Simulation summary

thermal atomic layer deposition of Ru on Ru(0001) using Ru(hfac)2(CO)<sub>2</sub> followed by SiH<sub>4</sub>, doses: 10 Pa for 2 s then 100 Pa for 10 s, with 5 s purges, hfac: hexafluoroacetylacetonate
functional: a mean-field microkinetic model on r2SCAN+rVV10//rev-vdW-DF2 (worse than guessing on published processes)
remark: this model missed its lab check; the model has no sink for the precursor's carbon, so any that stays limits growth; no growth of Ru, with solid Ru2Si3 favoured; that may be false, as this functional puts deposition too far uphill
net Ru atom uptake per ALD cycle at 100 °C: 0.00 atoms/nm²

sapphire (Al<sub>2</sub>O<sub>3</sub>), Tc<sub>Al</sub>, charge -1, spin 1/2, about C3 symmetry, nucleus: Al with 6 O at 1.85 to 2.00 Å, 3.54 Å from the atom with the most spin, mean of 3 alike
functional: PBEsol on HSE06 geometries
remark: the isotropic part lacks core polarization
²⁷Al isotropic hyperfine coupling constant: 4.43 MHz
²⁷Al anisotropic hyperfine constant b (A∥ = a + 2b): 0.69 MHz

amorphous In-Ga oxide (In:Ga = 2:1), O atom (bonded to 1 In and 2 Ga; 3.23 Å from the defect) at interstitial H (charge +1; as a hydroxyl; nearest metals Ga at 2.5 Å, In at 2.7 Å, In at 2.8 Å, Ga at 3.1 Å and In at 3.1 Å)
functional: r2SCAN meta-GGA
remark: such values missed their lab check; a learned potential made the glass; includes a lasting rearrangement of the glass
¹⁷O QCC (C_Q): 5.05 MHz
electric field gradient asymmetry parameter: 0.75

gaseous RuOBr, name: bromooxoruthenium
functional: G0W0@ωB97X-D3(BJ)//ωB97X-D3(BJ)
remark: not checked against measurements; a ground state's spin is unsure
electron binding energy of occupied level 19, numbered downward from the highest with degenerate levels taken together: 29.4 eV

pristine m-ZrO<sub>2</sub>(001), ordered monolayer of the alcohol C18H38O (R-OH → RO* + H*, R = octadecyl, H* on a surface anion), grafting density 2.48 molecules/nm², 2 per simulation cell
functional: rev-vdW-DF2
no. of gauche bonds in tails: 0 per cell
average number of bonds to the surface: 2 per molecule
average length of the bonds between the molecule's oxygen and surface zirconium: 2.17 angstrom

prereaction complex for the ligand exchange CoCl<sub>2</sub>(g) + Zn(C<sub>2</sub>H<sub>5</sub>)<sub>2</sub>(g) → Co(C<sub>2</sub>H<sub>5</sub>)Cl(g) + Zn(C<sub>2</sub>H<sub>5</sub>)Cl(g), multiplicity = 4
functional: PW6B95-D3(BJ)//ωB97X-D3(BJ)
remark: not checked against measurements
relative enthalpy ΔH at 298 K (isolated reactants taken as zero): -42.2 kJ mol⁻¹

Ge(100)-(2×1), with one H on each dimer atom, etch step (*Ge)2(*GeH)Ge(OCH3) + H2O(g) → (*Ge)2Ge(OCH3)(OH) + *GeH2 (H2O breaking the Ge-Ge dimer bond), 1.28 nm² cell
functional: HSE06-D3(BJ)//r2SCAN+rVV10 with a ωB97M-V cluster correction
remark: r2SCAN+rVV10 missed its lab check on barriers
activation barrier relative to the adsorbed reactants: 1.38 eV
TS energy relative to isolated reactants: 0.99 eV
E<sub>a</sub> (reverse): 1.20 eV

missing In atom near the interface of an Al<sub>2</sub>O<sub>3</sub> film on In<sub>0.5</sub>Ga<sub>0.5</sub>As(110), 7.0 Å deep in In<sub>0.5</sub>Ga<sub>0.5</sub>As at the lower interface 2, In<sub>0.5</sub>Ga<sub>0.5</sub>As(110)/Al<sub>2</sub>O<sub>3</sub>, 4 As neighbours
functional: HISS
remark: one site in one model; the same calculation in HSE06 missed its lab check
effective correlation energy U (negative for negative-U behavior), charge state -1: 0.20 eV
effective correlation energy U (negative for negative-U behavior), charge state -2: 0.09 eV

cubic ZnS, Al<sub>Zn</sub>–Va<sub>S</sub> center, charge -1, atom: Zn with 3 S at 2.44 to 2.95 Å and 1 Al at 2.49 Å, 1.7 Å from the defect
functional: r2SCAN ΔSCF
remark: such values missed their lab check, which had only other elements
E<sub>B</sub>(Zn 2p) − E<sub>B</sub>(Zn 2p, perfect crystal): -0.72 eV
initial-state contribution to the Zn 2p core-level shift relative to the perfect crystal: -0.51 eV
final-state contribution to the Zn 2p core-level shift relative to the perfect crystal: -0.21 eV

gas-phase dissociative electron attachment e⁻ + La(NEtMe)2(OH) → La(NEtMe)2 + OH⁻
functional: r2SCAN-D4//ωB97X-D3(BJ)
remark: not checked against measurements
thermodynamic energy threshold E<sub>thr</sub> at 0 K: 3.48 eV

titanium at a Σ5 (001) twist grain boundary in face-centered cubic aluminum, occupying Al lattice sites, 1.25 solutes per nm²
functional: PBEsol + Landauer transport
remark: the same calculation in r2SCAN missed its lab check on pure metals' clean boundaries; the solute changed the boundary's structure; may not be converged
change in specific resistance relative to the clean grain boundary: 0.131 fΩ m²
Sharvin-corrected specific resistance: 0.354 fΩ m²
mean reflection coefficient for electrons: 35.3 %
ballistic Landauer conductance per unit area: 0.9972 ×10¹⁵ S/m²

solid W(C11H19N2)2(NtBu)Cl2 (C11H19N2 has SMILES CC(C)(C)c1cc(C(C)(C)C)[n-]n1), molecular crystal (hypothetical), prototype: Mo analogue, space group: P21/c, f.u. per primitive cell: 4, disorder: approximated by an ordered model
functional: r2SCAN+rVV10//rev-vdW-DF2
remark: the same calculation in rev-vdW-DF2 missed its lab check on differences between like compounds
static sublimation energy without vibrational contributions: 171.7 kJ mol⁻¹
Δ<sub>sub</sub>H at 298 K (approximated by static Δ<sub>sub</sub>E − 2RT): 166.7 kJ mol⁻¹

pristine Co(0001), ordered monolayer of the amine C10H6F17N (R-NH2 → RNH2*, R = 1H,1H,2H,2H-perfluorodecyl), grafting density 3.17 molecules/nm², 1 per simulation cell
functional: rev-vdW-DF2
no. of gauche bonds in tails: 0 per cell
average number of bonds to the surface: 1 per molecule
bond length between the molecule's anchoring N atom and the substrate Co: 2.09 angstrom

hexagonal La2O3 in P-3m1, Zr on La's site next to interstitial H, in its lowest form at each charge
functional: HSE06 hybrid DFT
remark: not checked against measurements
E<sub>f</sub>(strained) − E<sub>f</sub>(unstrained) for q = +2 at E<sub>F</sub> = E<sub>VBM</sub>, hydrostatic ΔV/V<sub>0</sub> = -1.5%: 39 meV
E<sub>f</sub>(strained) − E<sub>f</sub>(unstrained) for q = +2 at E<sub>F</sub> = E<sub>VBM</sub>, hydrostatic ΔV/V<sub>0</sub> = +1.5%: -48 meV
ΔE<sub>form</sub> (-2% biaxial strain, (001) plane, q = +2, E<sub>F</sub> at VBM): -70 meV
ΔE<sub>form</sub> (+2% biaxial strain, (001) plane, q = +2, E<sub>F</sub> at VBM): 207 meV
formation enthalpy change of the defect in charge state +2 with uniaxial loading along [100] to -1% strain, preferred orientation, Fermi energy at the valence-band edge: 38 meV
formation enthalpy change of the defect in charge state +2 with uniaxial loading along [100] to +1% strain, preferred orientation, Fermi energy at the valence-band edge: 3 meV

InP (F-43m) with Sb on 6.25% of the P sites (1.2×10²¹ cm⁻³), periodic array of neutral dopants, at the undoped r2SCAN+rVV10 lattice, no spin-orbit coupling
functional: r2SCAN meta-GGA
remark: not checked against measurements
rms electron–impurity matrix element times supercell volume at momentum transfer 1.07 Å⁻¹, 0.81 eV from the band edge: 46 eV Å³

NbSi<sub>2</sub> in #180, H interstitial migration, slowest diffusion direction, in the (001) plane, tunneling neglected
functional: PBEsol + harmonic transition-state theory on rescaled r2SCAN geometries and vibrations
remark: not checked against measurements
log₁₀[D(100 °C)/(m² s⁻¹)]: -13.0
log₁₀[D(400 °C)/(m² s⁻¹)]: -10.1
log₁₀[D(800 °C)/(m² s⁻¹)]: -8.7
effective activation energy of diffusivity, −k<sub>B</sub> d(ln D)/d(1/T), at 400 °C: 0.50 eV
log₁₀[D₀/(m² s⁻¹)] at 400 °C: -6.4

aminated monoclinic HfO2(001), with 3.8 bridging NH2 and 3.8 bridging OH per nm², C atom (bonded to H and 2 C) of intact adsorbed hexafluoroacetylacetone (enol), coverage 0.95 per nm²
functional: r2SCAN ΔSCF on r2SCAN+rVV10 geometries
remark: not checked against measurements; the surface is metastable, as it has a lower form; at best metastable, as a reacted form is lower; a bond of the surface opens
C 1s binding energy shift vs. C bound to H and 2 C in gaseous hexafluoroacetylacetone: -2.78 eV
initial-state part of the C 1s shift (relative to C bonded to H and 2 C in gaseous Hhfac): -1.61 eV
final-state (screening) part of the C 1s shift (relative to C bonded to H and 2 C in gaseous Hhfac): -1.17 eV

amorphous In-Zn oxide (In:Zn = 1:1), In atom (neighbours O at 2.09, 2.15, 2.18, 2.23 and 2.55 Å; H at 1.82 Å; nearest metal Zn at 2.80 Å; 1.82 Å from the defect) at an O vacancy with one H 3.4 Å away (charge -1; as H on metal; the missing O was bonded to 3 In and 1 Zn; the metals nearest to the vacant site are Zn at 1.6 Å, In at 1.9 Å, In at 1.9 Å, In at 2.8 Å and In at 3.4 Å)
functional: HSE06 ΔSCF on r2SCAN geometries
remark: not checked against measurements; a learned potential made the glass; it may ionize in a larger cell; metals trap two of the electrons, and in HSE06 such forms are almost never as stable as charge +1; without the cell's charged background, about 0.2 eV higher per unit of positive charge
E<sub>B</sub>(In 3d) − ⟨E<sub>B</sub>(In 3d, defect-free film)⟩: -0.10 eV

hydroxylated α-cristobalite SiO<sub>2</sub>(101) (single silanols, 4.9 OH/nm²), band of the O-H stretch of hydrogen-bonded OH bonded to Hf and Si (one mode per cell) at the reacting site before the step O-HfCl3* + HCOOH → O-HfCl2(O2CH)* + HCl (earlier: HfCl4 binds at O-H and loses Cl as HCl), 1.6 nm² surface cell
functional: DFT (PBEsol)
remark: not checked against measurements; rough, from few k-points
sum of the two in-plane components of the infrared intensity per cell: 870 km/mol

HfF<sub>4</sub> (100) surface, ligand transfer F* + SiBr4 → Br* + SiFBr3, which hands Br to a top Hf atom (originally bonded to 6 F), 1.52 nm² supercell
functional: rev-vdW-DF2//r2SCAN+rVV10
remark: not checked against measurements
energy of the most stable bound state found, relative to the separated reactants: -0.55 eV

CaF<sub>2</sub> (111) surface, reaction Ca(CO)2* + 2 F* → Ca vacancy + CaF2(CO)2(g) at a top Ca atom (originally bonded to 7 F), 1.52 nm² supercell
functional: rev-vdW-DF2//r2SCAN+rVV10
remark: not checked against measurements; a state may be metastable
energy to desorb the etch product: 2.84 eV

zinc-blende SiGe in F-43m, Ga on Si's site next to Ga on Si's site, an ordered alloy, charge -1, spin 1/2, about C2v symmetry, nucleus: Si with 4 Ge at 2.37 to 2.41 Å, 2.37 Å from the atom with the most spin, mean of 2 alike
functional: HSE06 hybrid DFT
remark: the cell is far too small for this state
site spin magnetisation (Voronoi-cell integration): 0.006 electrons
s-projected spin magnetization within the atom's PAW sphere: -0.001 electrons
net p-electron spin within the atom's projector augmented-wave sphere: 0.001 electrons
d-projected spin magnetization within the atom's PAW sphere: 0.002 electrons

TiAl in #123, (100) face, CuAu-type (L1₀) slab, thickness 15.9 Å, relaxed (1×1) cell, fracture between layers 1.99 Å apart, each surface exposing Ti and Al, for the Ti atom 0.02 Å deeper than the outermost atom
functional: r2SCAN meta-GGA
remark: r2SCAN probably overstates the clean faces' magnetism
atomic displacement along the outward surface normal from the bulk-truncated position: -0.04 angstrom
in-plane shift Δr<sub>∥</sub> from the bulk lattice site: 0.00 angstrom
Bader charge: 0.76 e
minimum Ti-Ti distance: 2.763 angstrom
atomic magnetic moment: 0.73 μ_B

rhombohedral YOF in R-3m, Pb on Y's site
functional: r2SCAN with HSE06 band edges + a polaron self-interaction correction
remark: spin-orbit coupling matters here, and is left out; may be too deep; a charge may not be stable; the host's gap may be too narrow; this method missed its lab check
acceptor level (0/−1) above E<sub>v</sub>: 2.48 eV
acceptor level (0/−1) below E<sub>c</sub>: 4.16 eV